Simulation summary

## Bi$_{5}$Rh$_{2}$O$_{12}$ in C2/m
DFT (r2SCAN) results
ΔE$_{f}$: -1.1 eV/atom

## ScPd$_{3}$Sn$_{2}$ in Cmmm
DFT (r2SCAN) results
ΔE$_{f}$: -0.6 eV/atom

## U$_{2}$Cu$_{2}$As$_{3}$O in P4/nmm
DFT (r2SCAN) results
ΔE$_{f}$: -1.2 eV/atom

## K$_{10}$SrSi$_{12}$ in I$\bar{4}$3m
DFT (r2SCAN) results
ΔE$_{f}$: -0.1 eV/atom

## Sc$_{2}$Co$_{5}$Zn$_{5}$ in Pmmm
DFT (r2SCAN) results
ΔE$_{f}$: -0.1 eV/atom

## Rh$_{2}$SiAs in Pmc2$_{1}$
DFT (r2SCAN) results
ΔE$_{f}$: -0.7 eV/atom

## SrPt$_{3}$Sn$_{2}$ in P6/mmm
DFT (r2SCAN) results
ΔE$_{f}$: -0.7 eV/atom

## IrPtZn$_{4}$Ge$_{2}$ in P$\bar{6}$m2
DFT (r2SCAN) results
ΔE$_{f}$: -0.3 eV/atom